| Compound | Symmetry | Case | measured | Functional | Remark | Result |
|---|---|---|---|---|---|---|
| tetragonal MnAu₂ | I4/mmm | biaxial ε∥ = +2.4%, (001) plane | unstrained MnAu2 (CaC2 type, I4/mmm): ordered moment 3 μB (for Mn) | optB86b-vdW | - | density of states within about 0.2 eV of the Fermi level 0.355 states/eV per atom; mean Fermi velocity 7.415 10⁵ m/s; spin polarisation near the Fermi level -11.04 %; largest spin moment on one atom 3.806 μB; energy relative to the unstrained cell 7.393 meV/atom; mean in-plane stress, positive in tension 3.165 GPa |
| cubic Pt | Im3̄m | - | - | rSCAN | - | density of states within about 0.2 eV of the Fermi level 0.887 states/eV per atom; mean Fermi velocity 7.445 10⁵ m/s |
| monoclinic ordered Sn₀.₅Si₀.₁₂₅Ge₀.₃₇₅ | Cm | - | - | PW91 | - | density of states within about 0.2 eV of the Fermi level 0.110 states/eV per atom |
| hexagonal CsCuI₃ | P6₃/mmc | - | - | PW91 | - | density of states within about 0.2 eV of the Fermi level 0.742 states/eV per atom |
| rhombohedral TaNb₃VN₅ | R3m | P = 2 GPa | - | DFT-r2SCAN | - | density of states within about 0.2 eV of the Fermi level 0.530 states/eV per atom |
| TaNb2P3 | I4/mmm | - | - | DFT-PBE | - | density of states within about 0.2 eV of the Fermi level 0.771 states/eV per atom |
| HfTiVN3 | I4mm | +1.2% biaxial strain in the (001) plane | - | DFT-r2SCAN | - | density of states within about 0.2 eV of the Fermi level 0.529 states/eV per atom; energy relative to the unstrained cell 6.297 meV/atom; mean in-plane stress, positive in tension 7.811 GPa |
| trigonal TiMoN₂ | P3m1 | - | - | DFT-PBE | - | density of states within about 0.2 eV of the Fermi level 0.519 states/eV per atom; spin polarisation near the Fermi level -9.40 %; largest spin moment on one atom 0.234 μB |
| Ga2Al2N2AsP | P2 | +1.5% biaxial strain in the (001) plane | - | DFT-r2SCAN | doubtful | density of states within about 0.2 eV of the Fermi level 0.065 states/eV per atom |
| tetragonal BiCoO₂S | P4mm | - | - | DFT-PBEsol | doubtful | density of states within about 0.2 eV of the Fermi level 0.743 states/eV per atom |
| Ge | - | - | - | PBE+SOC | - | density of states within about 0.2 eV of the Fermi level 0.016 states/eV per atom |
| layered LiNiO2 | R-3m | -0.75% biaxial strain in the (0001) plane | - | PW91 | doubtful: the average over energy may be far from the value at the Fermi level itself, and can even change the other way | density of states within about 0.2 eV of the Fermi level 0.602 states/eV per atom |
| L12 Pt₃Sn | Pm3̄m | P = 5 GPa | - | DFT-PBE | - | density of states within about 0.2 eV of the Fermi level 0.293 states/eV per atom; mean Fermi velocity 3.186 10⁵ m/s |
| V3Pb | P63/mmc | -1% biaxial strain in the (0001) plane | - | DFT-PBEsol | - | density of states within about 0.2 eV of the Fermi level 1.371 states/eV per atom; energy relative to the unstrained cell 2.412 meV/atom; mean in-plane stress, positive in tension -2.415 GPa |
| orthorhombic Lu₂In₃Sn₃ | Pmm2 | - | - | DFT-PBE | - | density of states within about 0.2 eV of the Fermi level 0.513 states/eV per atom |
| hexagonal ordered Si₀.₅Ge₀.₅ | P6₃/mmc | - | - | MS2 | - | density of states within about 0.2 eV of the Fermi level 0.358 states/eV per atom; mean Fermi velocity 11.27 10⁵ m/s |
| tetragonal Sr₂FeVO₆ | P4/mmm | P = 4 GPa | - | DFT-PBE | - | density of states within about 0.2 eV of the Fermi level 0.255 states/eV per atom; spin polarisation near the Fermi level -33.45 %; largest spin moment on one atom 2.738 μB |
| Pb3Si | R3m | - | - | revTPSS | - | density of states within about 0.2 eV of the Fermi level 0.291 states/eV per atom |
| HfZr3 | P-6m2 | - | - | DFT-r2SCAN | - | density of states within about 0.2 eV of the Fermi level 0.804 states/eV per atom; mean Fermi velocity 3.531 10⁵ m/s |
| RuPt | R-3m | +1% biaxial strain in the (0001) plane, other dimensions held | - | DFT-PBEsol | - | density of states within about 0.2 eV of the Fermi level 1.402 states/eV per atom; mean Fermi velocity 4.402 10⁵ m/s; energy relative to the unstrained cell 6.262 meV/atom; mean in-plane stress, positive in tension 7.185 GPa |
| W3Ge2Si4 | C2/m | +3% shear strain between [001] and [010] | - | DFT-PBE | - | density of states within about 0.2 eV of the Fermi level 0.136 states/eV per atom |
| AuAg3In2 | P-6m2 | +3.6% biaxial strain in the (0001) plane | - | DFT (LDA) | - | density of states within about 0.2 eV of the Fermi level 0.238 states/eV per atom |
| trigonal InGaNSb | P3m1 | - | - | DFT-PBEsol | - | density of states within about 0.2 eV of the Fermi level 0.211 states/eV per atom |
| orthorhombic MnFe₆Pt | Cmmm | - | - | DFT-r2SCAN | - | density of states within about 0.2 eV of the Fermi level 0.560 states/eV per atom; spin polarisation near the Fermi level -56.62 %; largest spin moment on one atom 3.229 μB |
| Ba3Al2Si2 | Immm | +3% biaxial strain in the (010) plane | - | DFT-PBE | - | density of states within about 0.2 eV of the Fermi level 0.463 states/eV per atom |
| orthorhombic WIrO₄ | Cmmm | uniaxial strain ε = -1.6% along [010] | - | optB88-vdW | - | density of states within about 0.2 eV of the Fermi level 0.307 states/eV per atom; energy relative to the unstrained cell 3.663 meV/atom; uniaxial stress, positive in tension -6.113 GPa |
| tetragonal ordered InAs₀.₂Sb₀.₈ | P4/mmm | - | - | DFT-PBE | doubtful | density of states within about 0.2 eV of the Fermi level 0.523 states/eV per atom |
| rhombohedral Re₂Pt₂SnSb | R3m | - | - | SCAN | - | density of states within about 0.2 eV of the Fermi level 0.691 states/eV per atom; spin polarisation near the Fermi level -5.10 %; largest spin moment on one atom 1.535 μB |
| B4N2AsP | P1 | - | - | WC | - | density of states within about 0.2 eV of the Fermi level 0.138 states/eV per atom |
| tetragonal NbAl₂ | I4/mmm | P = 9 GPa | - | DFT-r2SCAN | - | density of states within about 0.2 eV of the Fermi level 0.561 states/eV per atom; mean Fermi velocity 5.599 10⁵ m/s |
| B2 RuAl | Pm3̄m | uniaxial [001] strain of +1.6%, laterally clamped | - | r2SCAN+rVV10 | - | density of states within about 0.2 eV of the Fermi level 0.769 states/eV per atom; mean Fermi velocity 5.723 10⁵ m/s; energy relative to the unstrained cell 3.614 meV/atom; uniaxial stress, positive in tension 5.445 GPa |
| Mg2CdSn2S5 | I4/mmm | - | - | DFT-PBE | - | density of states within about 0.2 eV of the Fermi level 0.148 states/eV per atom |